Relaxed structures from a DFT study of Ga on Hf's site near the interface of amorphous HfO2 on amorphous InGaZnO4

They can include metastable forms and reference structures, such as a clean host or a free molecule. Learned potentials proposed many of the starting structures, and made any amorphous part.

A periodic cell (Ga41Hf79In40O320Zn40, net moment 1 μB), relaxed in HSE06:
520
Lattice="11 11 0 -11 11 0 0 0 26.3517" pbc="T T T"
O 6.035 8.348 0.14
O -4.96 8.451 0.123
O -3.103 12.08 0.056
In -9.321 9.359 0.234
O 8.001 12.568 0.175
In 1.716 9.303 0.253
O 4.345 5.726 0.424
O -5.825 11.118 0.485
O 5.006 11.315 0.499
O 4.317 16.813 0.453
Ga 0.837 4.356 0.684
O -7.598 8.341 0.668
O 3.453 8.302 0.658
Ga 0.864 15.331 0.719
O -0.639 5.597 0.872
In -1.43 13.138 0.903
O -0.604 16.63 0.895
Zn -5.77 13.042 1.016
In -1.237 2.114 1.054
O 0.177 7.971 1.142
Zn 5.152 13.244 1.084
O 0.137 19.019 1.119
O 7.637 9.928 1.286
O -3.333 9.798 1.518
Zn 6.902 7.35 1.587
Zn -4.048 7.462 1.563
O -3.816 5.388 1.659
In 4.949 9.577 1.749
O -3.82 16.364 1.677
In -6.159 9.585 1.812
Zn 7.269 11.727 1.839
In -1.368 20.569 1.847
In -1.303 9.528 1.876
O -10.276 10.325 1.861
O 0.757 10.284 1.87
In -9.083 12.035 1.924
In 1.868 12.043 1.909
O 0.709 2.822 1.967
O 1.822 5.365 1.969
O 0.728 13.837 1.982
O 1.816 16.372 1.993
Zn -3.724 11.603 2.061
Ga -2.01 5.505 2.225
In 3.628 6.624 2.182
O -7.358 13.172 2.223
O 3.575 13.191 2.243
Ga -2.009 16.523 2.217
In 3.596 17.651 2.22
O -2.254 7.429 2.316
O -2.295 18.479 2.292
O -4.396 13.41 2.39
Ga 0.606 17.784 2.43
Ga 0.646 6.774 2.478
O 6.476 13.407 2.541
O -1.769 14.685 2.638
O -1.781 3.674 2.712
O 3.267 10.453 2.747
O 9.245 11.822 2.697
O -1.742 11.9 2.672
O -5.658 7.76 2.773
O 5.34 7.75 2.784
O -7.795 10.45 2.841
Zn 2.956 3.815 2.887
Zn 2.925 14.822 2.943
Zn -4.805 15.195 2.961
Zn 6.205 15.272 2.967
O 1.999 7.829 3.097
O 1.942 18.837 3.097
O 5.898 10.825 3.309
O -5.144 10.846 3.401
O 4.502 4.909 3.469
Ga 1.734 9.634 3.542
O 4.486 15.925 3.489
O -0.539 5.943 3.641
Ga -9.389 9.627 3.562
O -0.575 16.957 3.618
Zn -6.754 11.937 3.724
Zn 4.3 11.943 3.667
In 0.089 3.866 3.82
Zn -2.828 13.443 3.846
In 0.085 14.87 3.785
O -0.785 9.294 3.932
Zn 8.088 13.425 3.868
O -0.741 20.295 3.902
O -9.784 11.613 4.104
O 1.24 11.586 4.083
O -3.379 5.984 4.529
In -1.928 7.597 4.519
O -3.366 17.003 4.534
In -1.914 18.611 4.511
O 1.989 4.025 4.567
In -0.795 11.352 4.587
In 10.185 11.368 4.603
O 1.957 15.05 4.617
In -5.242 7.202 4.742
In 5.771 7.204 4.756
Ga -4.157 10.381 4.85
Ga 6.843 10.401 4.795
O 3.649 17.871 4.944
O 3.666 6.841 4.956
O -3.748 8.645 5.008
O 7.267 8.666 4.97
O -4.218 14.285 5.026
O 6.766 14.295 5.096
O -0.763 2.626 5.214
O -2.816 11.662 5.243
O 8.163 11.691 5.235
O -0.782 13.634 5.184
O -8.971 9.435 5.423
O 2.102 9.444 5.397
O -7.258 12.707 5.411
O 3.752 12.678 5.367
In 3.623 4.846 5.547
In 3.612 15.879 5.561
Ga -3.766 4.845 5.923
Ga -3.751 15.827 5.896
Ga -8.021 8.044 6.14
Ga 2.997 8.028 6.135
In -8.993 11.619 6.088
In 2.035 11.61 6.074
Zn -5.559 13.161 6.066
Zn 5.419 13.164 6.071
O -5.388 5.655 6.316
O -5.024 11.094 6.328
O 5.967 11.082 6.289
O -5.375 16.616 6.311
O -1.105 7.49 6.461
O -0.023 10.727 6.489
O -1.102 18.496 6.457
O -0.057 21.737 6.498
O -6.274 8.493 6.726
O 4.75 8.466 6.72
Zn 0.361 8.782 6.763
Zn 0.36 19.789 6.763
Ga -0.356 14.043 6.932
Ga -0.371 3.042 6.959
Ga -3.255 11.973 7.089
Ga 7.719 11.965 7.085
O 0.056 4.759 7.439
O -2.691 4.904 7.42
O 1.796 7.436 7.37
Ga 4.879 10.147 7.448
O 0.062 15.757 7.433
O -2.679 15.894 7.396
O 1.801 18.431 7.388
Ga -6.134 10.163 7.469
O 0.99 1.908 7.611
O 3.277 4.519 7.564
Ga -1.251 6.09 7.595
O 1.006 12.911 7.588
O 3.282 15.516 7.571
Ga -1.245 17.087 7.583
Zn -5.472 6.998 7.741
Zn 5.543 6.961 7.736
O -7.882 10.711 7.698
O 3.134 10.699 7.692
O -4.517 13.248 7.701
O 6.453 13.222 7.72
O -1.822 2.165 7.772
O -1.797 13.165 7.762
Zn 1.729 5.615 8.092
O -2.545 10.591 8.077
O 8.44 10.586 8.069
Zn 1.73 16.612 8.1
In -0.603 11.378 8.426
In 10.375 11.377 8.434
O -3.834 7.299 8.699
O 7.173 7.283 8.7
O 0.586 9.527 8.839
O 0.579 20.532 8.838
In -3.216 3.449 8.93
In -3.197 14.458 8.924
O -5.261 10.418 9.036
O 5.742 10.406 9.018
Zn 2.029 2.255 9.16
Ga 2.368 9.996 9.248
Zn 2.023 13.263 9.156
Ga 4.192 4.537 9.254
O 4.494 6.435 9.264
O -0.767 6.666 9.336
In -3.455 9.204 9.274
In 7.538 9.195 9.267
Ga -8.642 9.995 9.253
Ga 4.193 15.539 9.261
O 4.493 17.441 9.267
O -0.765 17.661 9.33
Zn 5.49 12.38 9.447
Zn -5.498 12.395 9.451
O -7.068 13.687 9.541
O 3.926 13.689 9.55
O -7.384 8.907 10.012
O 3.614 8.902 10.019
O -4.9 15.484 9.995
O 6.093 15.487 9.998
O 2.382 5.396 10.106
Ga -0.114 8.326 10.071
O 2.387 16.396 10.112
Ga -0.118 19.323 10.064
O -8.853 11.467 10.277
O 2.142 11.47 10.268
O -3.824 12.962 10.284
O 7.157 12.961 10.297
O -0.91 11.901 10.387
O 10.078 11.903 10.393
Ga 3.141 7.132 10.549
Ga 3.143 18.136 10.549
O -2.013 3.962 10.613
In -4.687 6.603 10.55
In 6.314 6.598 10.553
O -1.738 9.015 10.601
O -2.006 14.962 10.614
O -1.743 20.012 10.594
Ga -1.396 5.686 10.787
Ga -1.391 16.687 10.787
O 1.354 2.752 10.942
O 1.349 13.754 10.943
O 1.375 7.888 11.073
O -4.535 8.778 11.084
O 6.461 8.772 11.082
Ga -6.101 9.842 11.105
Ga 4.893 9.829 11.118
O 1.374 18.893 11.065
O -5.975 11.669 11.295
O 5.012 11.655 11.287
In -2.669 11.686 11.371
In 8.317 11.681 11.373
Zn -10.362 11.621 11.547
Ga 1.69 4.406 11.631
O -2.843 6.436 11.615
Zn 0.641 11.616 11.551
In -7.622 12.849 11.566
In 3.371 12.845 11.566
Ga 1.694 15.407 11.634
O -2.839 17.434 11.615
Zn -4.217 14.372 11.693
Zn 6.768 14.367 11.699
O -0.018 5.205 11.902
O -6.467 6.732 11.874
O 4.53 6.732 11.87
O -0.014 16.206 11.904
O 3.479 3.92 12.145
O 3.475 14.916 12.156
In -1.154 3.248 12.479
In -2.425 8.452 12.541
In -1.138 14.248 12.481
In -2.427 19.451 12.536
O 0.291 9.952 12.56
O 0.282 20.952 12.551
O -6.77 9.42 12.788
O 4.231 9.417 12.805
Ga 4.451 5.225 12.889
O -3.064 13.181 12.89
O 7.928 13.176 12.894
Ga 4.451 16.223 12.893
Ga 1.044 8.325 12.958
O -2.933 10.513 13.001
O 8.055 10.507 13.002
Ga 1.039 19.325 12.95
O -4.824 15.535 13.15
O -0.224 1.576 13.183
O -0.22 12.57 13.189
O 6.172 15.529 13.154
O -8.36 12.03 13.315
O 2.639 12.029 13.321
O -0.622 7.488 13.352
O 1.999 17.703 13.442
O -0.623 18.488 13.35
O 1.999 6.705 13.451
Zn -5.475 8.277 13.5
Zn 5.526 8.275 13.517
O 1.162 3.927 13.587
O 1.155 14.919 13.596
Zn -3.26 5.802 13.718
Zn -3.25 16.803 13.723
O -3.773 7.644 13.836
O 7.229 7.641 13.836
Zn 10.295 10.73 13.946
O -1.619 4.618 13.99
Zn -0.704 10.727 13.954
O -1.615 15.615 13.992
Hf 0.218 5.732 14.126
Zn -7.74 10.333 14.141
Hf 0.221 16.733 14.128
Zn 3.259 10.335 14.157
Hf 1.433 2.132 14.458
Hf 1.434 13.127 14.473
Hf -3.577 11.971 14.62
Hf 7.421 11.973 14.623
O 4.254 5.524 14.715
O 1.843 8.861 14.746
O 4.252 16.522 14.719
O 1.841 19.862 14.73
O -5.345 13.263 15.075
O 5.656 13.262 15.095
Hf 2.981 7.149 15.27
O -6.284 8.215 15.33
O 4.715 8.213 15.345
Hf 2.985 18.152 15.258
O -2.033 10.885 15.37
O 8.971 10.894 15.363
Hf -5.334 15.241 15.398
Hf 5.657 15.242 15.416
O -10.325 11.324 15.495
O 0.67 11.315 15.508
O -3.663 5.193 15.666
O -4.908 10.834 15.718
O 6.095 10.832 15.732
O -2.563 13.355 15.713
O 8.443 13.363 15.698
O -3.655 16.19 15.675
O 1.639 5.676 15.823
O -8.125 13.624 15.842
O 1.647 16.68 15.815
O 0.103 2.802 15.928
O -0.805 6.012 15.912
O 2.882 13.616 15.859
O 0.099 13.782 15.941
O -0.796 17.007 15.916
O -7.656 10.746 16.049
O 3.343 10.751 16.065
Hf -1.825 4.275 16.195
Hf -1.808 15.265 16.197
Hf -6.48 12.265 16.522
Hf 4.54 12.256 16.547
Hf -0.992 1.163 16.55
Hf -1.001 12.149 16.563
Hf -9.686 9.74 16.707
Hf 1.318 9.742 16.726
Hf -5.15 9.041 16.778
Hf 5.857 9.031 16.787
O -3.482 8.036 16.945
O 7.518 8.008 16.931
O 2.404 7.862 17.142
O -0.193 8.259 17.137
O 2.407 18.863 17.128
O -0.185 19.25 17.127
O -5.611 15.287 17.334
Hf 0.588 6.407 17.441
O 5.398 15.293 17.355
Hf 0.61 17.406 17.441
Hf 1.753 3.347 17.475
Hf 1.779 14.344 17.496
O -0.131 4.337 17.66
O -0.1 15.333 17.652
O -0.499 10.607 17.803
O 10.492 10.597 17.778
O -5.902 7.414 17.913
O 5.106 7.416 17.93
O -2.704 4.616 17.964
O -5.155 12.472 18.035
O -2.679 15.607 17.961
Hf -1.955 8.746 18.145
O 5.884 12.486 18.057
Hf -1.954 19.727 18.125
Hf -4.262 6.113 18.172
Hf -4.246 17.095 18.15
O -1.682 1.96 18.266
O -8.741 10.261 18.345
O -1.648 12.965 18.295
O -7.534 13.286 18.254
O 3.498 13.276 18.271
O 2.263 10.26 18.37
O -5.892 9.924 18.511
O 5.098 9.937 18.504
O -3.035 10.398 18.545
O 7.953 10.366 18.519
O 1.027 1.967 18.638
O 2.087 5.146 18.551
O 2.119 16.144 18.55
O 1.062 12.995 18.701
Hf -7.449 8.503 19.01
Hf 3.55 8.504 19.02
Hf -5.788 14.209 19.147
O -2.877 7.188 19.222
Hf 5.242 14.214 19.179
O -2.862 18.166 19.202
Hf -1.194 3.744 19.297
O -0.42 6.158 19.322
Hf -1.147 14.747 19.301
O -0.4 17.122 19.321
Hf -1.308 11.389 19.644
Hf 9.697 11.382 19.606
O -5.17 5.305 19.718
O 1.677 7.779 19.705
Hf 6.329 11.236 19.732
Hf -4.683 11.255 19.74
Hf -8.448 11.84 19.679
Hf 2.594 11.839 19.698
O -5.154 16.276 19.697
O 1.672 18.765 19.678
O -1.012 19.987 19.947
O -1.009 9.024 19.962
O -4.169 13.491 20.168
O 6.845 13.521 20.235
Hf 1.36 5.763 20.369
O -6.45 12.274 20.364
O 4.589 12.265 20.38
Hf 1.391 16.764 20.369
O -2.348 15.739 20.535
O -2.371 4.737 20.557
O -7.996 9.922 20.605
O 3.036 9.931 20.632
O -10.461 11.153 20.596
O 0.552 11.172 20.623
O -1.256 2.151 20.682
O 0.388 4.041 20.73
O -6.74 7.593 20.654
O 4.273 7.593 20.66
O -1.26 13.169 20.742
O 0.446 15.023 20.723
O -6.839 14.826 20.783
O 4.202 14.811 20.825
Hf -1.757 6.65 20.925
O 8.124 11.146 20.877
O -2.888 11.166 20.909
Hf -1.738 17.646 20.909
Hf 0.803 9.127 21.038
Hf 0.806 20.118 21.02
O -5.009 9.927 21.43
O 6.02 9.882 21.403
O -8.746 12.994 21.38
O 2.325 12.959 21.426
Hf 4.659 5.711 21.583
Hf 4.678 16.723 21.607
O 0.152 7.034 21.746
Hf -3.492 14.545 21.731
O 0.164 18.02 21.733
Hf -3.459 3.535 21.81
Hf 0.357 2.221 21.877
O -3.076 7.822 21.878
Hf 0.416 13.216 21.856
O -3.076 18.799 21.855
O 2.536 5.935 21.972
O 2.551 16.922 21.986
Hf -6.809 9.231 22.244
Hf 4.223 9.208 22.249
O -4.495 5.198 22.319
Hf 7.931 9.755 22.346
Hf -6.889 13.328 22.31
O -4.5 16.21 22.277
Hf -3.095 9.775 22.383
Hf 4.175 13.322 22.356
O 2.092 8.694 22.598
O -0.924 9.556 22.578
O 2.081 19.69 22.586
O -0.923 20.539 22.559
O -6.961 11.239 22.842
O -2.056 16.62 22.847
O -2.055 5.638 22.853
O 4.251 11.215 22.89
O -4.848 13.429 22.885
O 6.228 13.349 23.008
O -2.093 2.789 23.131
O -5.918 7.403 23.076
O 5.068 7.374 23.086
O 4.137 4.283 23.202
O -2.286 13.883 23.213
O 4.161 15.262 23.238
Hf 1.529 6.973 23.433
Hf 1.527 17.973 23.433
O 0.585 0.814 23.452
O 0.506 3.4 23.51
O 0.607 11.809 23.45
O 0.4 14.373 23.514
Hf -3.771 6.742 23.587
Hf -3.757 17.71 23.552
O 8.496 11.168 23.919
O -2.486 11.128 24.006
O -3.783 8.804 24.1
O 7.221 8.763 24.065
Hf -1.239 4.399 24.233
O 3.233 13.044 24.279
O -7.744 13.125 24.303
Hf -1.308 15.402 24.312
Hf -0.598 10.419 24.373
Hf 10.351 10.416 24.361
O -7.043 9.295 24.49
O 3.95 9.26 24.507
Hf -3.662 12.979 24.549
O 0.089 6.034 24.58
O -4.879 11.325 24.591
Hf 7.503 12.927 24.608
O 0.094 17.012 24.567
O 2.935 6.329 24.692
O 2.944 17.381 24.692
O -5.154 5.913 24.914
O 0.622 8.635 24.894
Hf 4.103 11.217 24.902
Hf -6.87 11.256 24.874
O -5.118 16.846 24.886
O 0.616 19.638 24.882
Hf 1.198 2.048 24.995
Hf 1.197 13.064 24.989
O 6.218 11.143 25.12
O -2.922 3.834 25.16
Hf 3.966 4.34 25.162
Hf 3.97 15.443 25.2
O -2.513 17.364 25.239
O -2.552 6.541 25.266
Hf 4.554 7.403 25.3
Hf -6.444 7.48 25.336
O -2.785 14.616 25.539
Ga 7.342 9.58 25.766
Hf -3.709 10.037 25.787
O -5.469 14.097 25.759
O 5.468 14.211 25.846
Hf -0.841 18.267 25.832
O -1.726 20.184 25.794
O -0.187 0.758 25.917
O -0.316 3.333 25.898
Hf -0.849 7.286 25.851
O -1.679 9.284 25.896
O -0.203 11.822 25.921
O -0.279 14.354 25.927
O 2.224 3.685 26.01
O 2.245 14.695 25.994
O 2.349 11.336 26.083
O -8.612 11.404 26.129
Zn -4.197 4.798 26.216
Zn -4.194 15.766 26.226
